First-principles data

Task: estimate the r2SCAN+rVV10 result for NaLi4AuO4 in C2/m, monoclinic.
Answer: ΔH_f -1.60 eV/atom

Task: estimate the r²SCAN result for Rb3BN2 in C2/c, monoclinic.
Answer: ΔH_f -0.49 eV/atom

Task: estimate the r²SCAN result for RbAu3 in P6/mmm, hexagonal.
Answer: ΔH_f -0.22 eV/atom

Q: What does r2SCAN+rVV10 give for PbBrCl3 in P21/c?
A: The ΔH_f is -0.90 eV/atom.

Task: estimate the r2SCANh result for LiRhSeS in P-3m1, trigonal.
Answer: ΔH_f -0.98 eV/atom

Task: estimate the r²SCAN result for AuBi2 in Pa-3.
Answer: ΔH_f -0.01 eV/atom

Task: estimate the r²SCAN result for NaLaCu2P2 in P-3m1, trigonal.
Answer: ΔH_f -0.83 eV/atom

Task: estimate the r²SCAN result for KIO3 in Pc.
Answer: ΔH_f -0.99 eV/atom
Measurements on KIO3 (P1) find a formation enthalpy of -501.4 kJ/mol (298 K).

Task: estimate the r²SCAN result for KC8 in Fmmm.
Answer: ΔH_f -0.05 eV/atom
As measured, KC8 (Fddd) has a formation enthalpy of -32.1 kJ/mol.

Q: What does optB86b-vdW give for TeIBr in Pnma?
A: The ΔH_f is -0.16 eV/atom.

Task: estimate the r2SCAN+D4 result for Hg2(HF2)F·2H2O in Cmmm, orthorhombic.
Answer: ΔH_f -1.15 eV/atom

Q: What does r²SCAN give for Sr3Ca2SnS6 in P1, triclinic?
A: The ΔH_f is -2.10 eV/atom.

Q: What does r²SCAN give for CsB3H8 in Cmc21, orthorhombic?
A: The ΔH_f is -0.28 eV/atom.

Q: What does r²SCAN give for NbIn in P4/nmm, tetragonal?
A: The ΔH_f is 0.00 eV/atom.

Q: What does r²SCAN give for KInTe2 in I4/mcm?
A: The ΔH_f is -0.89 eV/atom.

Q: What does r²SCAN give for clinopyroxene CaZnGe2O6 in C2/c, monoclinic?
A: The ΔH_f is -2.15 eV/atom.